Computed values

[r2SCAN] Nb4GaC2 in R-3m: mean Bader basin volume (Nb) = 14.6 Å³, mean Bader basin volume (Ga) = 19.8 Å³, mean Bader basin volume (C) = 11.2 Å³
[r2SCAN] Sr2IrZn3 in Fmmm: mean Bader basin volume (Sr) = 19.9 Å³, mean Bader basin volume (Ir) = 33.6 Å³, mean Bader basin volume (Zn) = 23.5 Å³
[r2SCAN] Ir₃Te₂Se₆ in R-3: mean Bader basin volume (Ir) = 18.3 Å³, mean Bader basin volume (Te) = 22.5 Å³, mean Bader basin volume (Se) = 23.0 Å³
[r2SCAN] CdGa₂TeO₆ in C2/c: mean Bader basin volume (Cd) = 14.2 Å³, mean Bader basin volume (Ga) = 8.9 Å³, mean Bader basin volume (Te) = 15.5 Å³, mean Bader basin volume (O) = 14.0 Å³